| formula | symmetry | system | functional | remark | near-Fermi-level density of states (DOS, window half-width ≈ 0.4 eV) [states/eV per atom] |
|---|---|---|---|---|---|
| TiNbRu4Al2 | R-3m | neutral C interstitial, 32-atom cell | DFT-PBE | doubtful | 0.254 |
| ZrN | P63/mmc | - | DFT (LDA) | - | 0.379 |
| ordered W0.5Mo0.5Al5 | P312 | neutral Al monovacancy (site 2 of 5), 36-atom cell | DFT-PBEsol | - | 0.288 |
| TaW3Se8 | P-6m2 | - | PBE+D3(BJ) | doubtful | 0.202 |
| TaMoS2Se2 | P-6m2 | - | rev-vdW-DF2 | doubtful | 0.396 |
| RbAgF3 | Pm-3m | - | r2SCAN+SOC | - | 0.281 |
| β1-Cu3Al | Fm-3m | - | DFT (LDA) | - | 0.294 |
| FeNiB2 | P21/m | neutral Fe vacancy, 32-atom cell | DFT-PBEsol | - | 0.460 |
| Mg3Cu2As2Te | P4/mmm | Br substituting for Te, 1 in 4 | DFT-PBE | - | 0.281 |
| ordered Hf0.25Zr0.5Ti0.25Si | Pm | - | DFT-PBE | - | 0.353 |
| TaWS4 | P-6m2 | - | DFT (r2SCAN) | - | 0.333 |
| Ta6Ni16Si7 | Fm-3m | - | DFT (LDA) | - | 0.619 |